DFT results

Crystal & Space group & System & Theory & Result \\
\hline
GeS2-II & - & (110)-oriented surface, 9.8 Å film & PBEsol+D3(BJ) & ionization potential 6.6 eV \\
CdSnSb2 & P3m1, trigonal & (11-20)-oriented surface, 9.2 Å film & GGA-PBEsol & surface energy 0.3 J/m² \\